[HSE06 on r2SCAN+rVV10 geometries] H substituting for O at the 180° domain wall on (010) in ferroelectric orthorhombic (Pca2_1) Hf₀.₅Zr₀.₅O₂, with the tetragonal pattern reversed and the polar layers in register, which is locally Pbca, cations ordered in planes that alternate along c, charge +1, defect at (0.25, 0.25, 0.25) of the non-polar parent's cell, 4-fold O site, one defect per 53 Å² of wall (remark: not checked against measurements; uncorrected for its images' field, which can attract the wall): domain-wall binding energy of the defect (positive = bound) = -0.009 eV, energy difference between the two domains (absolute value) = 0.008 eV
[r2SCAN on r2SCAN+rVV10 geometries] clean Ir(111), surface Ir atom (bonded to H and 9 Ir, and to 2 B of the adsorbate; 0.2 Å above the adsorbate-free surface's top heavy atom) beside reacted B2H6 (split into B2H3 (on Ir) and 3 × H (on Ir)), 0.98 nm⁻² coverage (remark: other products may be lower): Q_Bader of Ir (ground state) = -0.20 e, Bader charge on Ir in the core-hole state, including the charge of the hole = -0.34 e
[rev-vdW-DF2] reaction Rh(acac)* → Rh* + acac* on Al/Rh-terminated RhAl(110), acac: acetylacetonate (remark: an earlier saddle may be higher): r(Rh···O) of the scissile bond in the transition structure = 3.57 Å, imaginary frequency of the transition state (magnitude, rigid slab) = 58 cm-1, net Bader charge of the adsorbate at the transition state = -1.75 e, zero-point energy contribution to the forward activation barrier = -0.01 eV
[DFT (PBEsol)] monolayer WSe₂ with an adsorbed Bi_5 cluster, lowest-energy geometry found, no chemical reaction with the support (remark: the same calculation in r2SCAN+rVV10 missed its lab check): E_b/n relative to isolated adatoms (positive = attractive) = 2.09 eV, E_(N−1) + E_1 − E_N (adsorbed clusters and isolated adatom) = 1.56 eV, per-atom atomisation energy of the adsorbed cluster into gas-phase atoms, leaving the clean slab = 2.35 eV, fragmentation energy into adsorbed clusters of 3 and 2 atoms = 2.48 eV